DFT results

At the PBEsol+D3(BJ) level, the neutral Zn vacancy in smithsonite (zinc(II) carbonate) (40-atom supercell, referenced to the pure elements) (remark: doubtful: it includes the strain energy of another functional's geometry) shows a formation enthalpy of 6.00 eV.
According to LDA, a neutral Li interstitial in rock-salt PbTe [Fm-3m] (32-atom cell, Pb-rich) (remark: doubtful: it includes the strain energy of another functional's geometry) has a formation enthalpy of -0.37 eV.
At the PBE level, the neutral Si vacancy (4-fold site) in orthorhombic O8 Si3 Sn1 [No. 71] (36-atom supercell, referenced to the pure elements) shows a formation enthalpy of 11.97 eV.
At the MACE-MPA-0 (machine-learned potential) level, the neutral W vacancy in monoclinic Si4 Ta1 W1 [No. 12] (36-atom supercell, referenced to the pure elements) shows a formation enthalpy of 2.94 eV.
According to LDA, a neutral Ti-on-Sn antisite defect in monoclinic Sn1 Te4 Ti1 [No. 10] (24-atom supercell, referenced to the pure elements) has a formation enthalpy of -1.66 eV.
At the PBE level, the neutral Si vacancy in AlB2-type yttrium disilicide (Y-rich environment, 24 atoms per supercell) (remark: doubtful: it includes the strain energy of another functional's geometry) shows a formation enthalpy of -1.57 eV.
At the PBE+D3(BJ) level, the neutral Se vacancy (site 2 of 2) in trigonal In4 S1 Se2 Te1 [No. 156] (32-atom supercell, referenced to the pure elements) shows a formation enthalpy of 2.34 eV.
According to PET-OMat-S+D3(BJ) (machine-learned potential), a neutral I vacancy in CsCl-type CsI [Pm-3m] (32-atom cell, Cs-rich) has a formation enthalpy of 0.07 eV.
At the r2SCAN level, a neutral Si vacancy in stishovite (SiO2) [P42/mnm] (24-atom cell, Si-rich) shows a formation enthalpy of 15.04 eV.
At the rev-vdW-DF2 level, the neutral Te vacancy in 2H-molybdenum(IV) telluride (Mo-rich environment, 24 atoms per supercell) shows a formation enthalpy of 2.50 eV.
At the MACE-MPA-0 (machine-learned potential) level, the neutral S vacancy (site 5 of 6) in monoclinic Mo3 S6 Se2 W1 [No. 8] (24-atom supercell, referenced to the pure elements) (remark: doubtful: it includes the strain energy of another functional's geometry) shows a formation enthalpy of 2.39 eV.
At the r2SCAN+D3(BJ)-ATM level, the neutral S vacancy (site 1 of 3) in monoclinic dialuminum trisulfide (Al2S3) [No. 9] (S-rich environment, 30 atoms per supercell) (remark: doubtful: it includes the strain energy of another functional's geometry) shows a formation enthalpy of 3.39 eV.